Computed values

## cubic yttria, Mn-for-Y substitution, defect charge -1, S = 5/2, Y position (6 × O, d_avg = 2.28 Å), ~S6 point symmetry
PBEsol on HSE06 geometries results
total spin-up minus spin-down population of the Mn atoms: 4.59 electrons
total spin-up minus spin-down population of the O atoms: 0.36 electrons
total spin-up minus spin-down population of the Y atoms: 0.04 electrons